Simulation summary

r2SCAN+SOC predicts that Mo5NbTi2 (I4/mmm, no. 139) has a density of states within about 0.4 eV of the Fermi level of 0.987 states/eV per atom.
PBEsol gives a neutral O vacancy (site 1 of 3) in Li2FeAlO4 (Pmn21) (32-atom cell) a mean outward shift of the defect site's first shell of neighbours of 0.489 Å and a largest shift of a host atom of 1.047 Å.